{"formula": "KAu3Pb6", "sg": "P21/m", "xc": "r²SCAN", "E_f [eV atom⁻¹]": -0.17}
{"formula": "Cs2 In6 Sc11", "sg": "R-3m, rhombohedral", "xc": "r2SCAN+rVV10", "E_f [eV atom⁻¹]": -0.35}
{"formula": "Ce2 O4 Sr1", "sg": "P6₃/mmc, hexagonal", "xc": "r²SCAN", "E_f [eV atom⁻¹]": -3.39}
{"formula": "Be4 O5 Zn1", "sg": "Cmc2₁, orthorhombic", "xc": "r²SCAN", "E_f [eV atom⁻¹]": -2.67}
{"formula": "TaV4W17SnAs", "sg": "I4mm", "xc": "r²SCAN", "E_f [eV atom⁻¹]": -0.06}
{"formula": "Ba1 Pt1 Zn1", "sg": "P6₃/mmc, hexagonal", "xc": "r²SCAN", "E_f [eV atom⁻¹]": -0.74}
{"formula": "Ni10 Si1 V3", "sg": "C2/m, monoclinic", "xc": "r2SCANh", "E_f [eV atom⁻¹]": -0.23}
{"formula": "Mn5B2As", "sg": "I4/mcm", "xc": "r²SCAN", "E_f [eV atom⁻¹]": -0.29}
{"formula": "ordered Na₀.₇₅Li₀.₂₅DyPd₆O₈", "sg": "Im-3, cubic", "case": "treated as non-magnetic", "xc": "r²SCAN", "E_f [eV atom⁻¹]": -1.28}
{"formula": "Bi3 Sn2 W15", "sg": "P4/mmm, tetragonal", "xc": "r2SCAN+rVV10", "E_f [eV atom⁻¹]": 0.08}
{"formula": "Ni3 Pt13", "sg": "Amm2, orthorhombic", "xc": "r²SCAN", "E_f [eV atom⁻¹]": -0.06}
{"formula": "Au2 Co2 Ti3", "sg": "I4/mmm, tetragonal", "case": "treated as non-magnetic", "xc": "r²SCAN", "E_f [eV atom⁻¹]": -0.25}
{"formula": "O5 Te1 Zn2", "sg": "Cmcm, orthorhombic", "xc": "HSE", "E_f [eV atom⁻¹]": -1.24}
{"formula": "orthorhombic cobalt diselenide", "sg": "Pnnm, orthorhombic", "xc": "r2SCAN+rVV10", "E_f [eV atom⁻¹]": -0.36, "experiment": "CoSe2 (Pa-3): formation enthalpy -92.5 kJ/mol (298.15 K, from cell measurements at 343 to 431 K, electrochemical cell)"}
{"formula": "Hf1 Li17 Mn1 O36 Ta17", "sg": "Cm, monoclinic", "xc": "r²SCAN", "E_f [eV atom⁻¹]": -2.56}
{"formula": "SrLa3Cr2Ru2O12", "sg": "Pmc21", "xc": "r²SCAN", "E_f [eV atom⁻¹]": -2.70}
{"formula": "Cl3 Ge1 H4 P1", "sg": "R3m, rhombohedral", "xc": "r2SCAN+rVV10", "E_f [eV atom⁻¹]": -0.53}
{"formula": "Chevrel-phase MgMo₃Se₄", "sg": "P-1, triclinic", "xc": "r²SCAN", "E_f [eV atom⁻¹]": -0.79}
{"formula": "TiGaSb", "sg": "P4/nmm", "xc": "r²SCAN", "E_f [eV atom⁻¹]": -0.34}
{"formula": "Co3 Ni1", "sg": "Pmma, orthorhombic", "xc": "r²SCAN", "E_f [eV atom⁻¹]": 0.00}
{"formula": "Bi8 Ga14 O36 Ru1 Ti1", "sg": "P2, monoclinic", "xc": "r2SCANh", "E_f [eV atom⁻¹]": -1.85}
{"formula": "C3 Hf1 Ti2", "sg": "P-3m1, trigonal", "xc": "r²SCAN", "E_f [eV atom⁻¹]": -0.97}
{"formula": "Au1 Hf1", "sg": "Cmcm, orthorhombic", "xc": "r²SCAN", "E_f [eV atom⁻¹]": -0.51}
{"formula": "cubic molybdenum(VI) fluoride", "xc": "optB86b-vdW", "E_f [eV atom⁻¹]": -2.57}
{"formula": "Ba3 Sn1 Te5", "sg": "P6₃, hexagonal", "xc": "r2SCAN+rVV10", "E_f [eV atom⁻¹]": -1.45}
{"formula": "TlCuZn7Be7S16", "sg": "Cm", "xc": "r²SCAN", "E_f [eV atom⁻¹]": -0.94}
{"formula": "TlBiS2", "sg": "P63/mmc", "xc": "r²SCAN", "E_f [eV atom⁻¹]": -0.49}
{"formula": "zircon-type tantalum orthoborate", "xc": "HSE", "E_f [eV atom⁻¹]": -2.80}
{"formula": "Zr5O4", "sg": "I4/m", "xc": "r²SCAN", "E_f [eV atom⁻¹]": -2.36}
{"formula": "Au3 Lu3 Sb4", "sg": "R3m, rhombohedral", "xc": "r²SCAN", "E_f [eV atom⁻¹]": -0.76}
{"formula": "Ti7In2Ga2B8", "sg": "P-3m1", "xc": "r²SCAN", "E_f [eV atom⁻¹]": -0.81}
{"formula": "Cu3 Ga1 Ge1 Mg1 O6", "sg": "C2, monoclinic", "xc": "r²SCAN", "E_f [eV atom⁻¹]": -1.61}